First-principles data

## clean Ru(0001), reaction [C2H3O2]* + Ti(NMe2)4 → NMe2* + [C2H3O2]Ti(NMe2)3* (Ti(NMe2)4 = tetrakis(dimethylamido)titanium) at a full inhibitor layer of acetic acid (bound by AcOH → C2H3O2* + ½ H2; 7.6 per nm²), less one molecule per cell,, 1.57 nm² cell, gas at 10 Pa
transition-state theory on rev-vdW-DF2//r2SCAN+rVV10 results
remark: not checked against measurements; with estimated vibrations
common logarithm of the forward reaction rate coefficient (per second, from the adsorbed state) at 250 °C: -14.8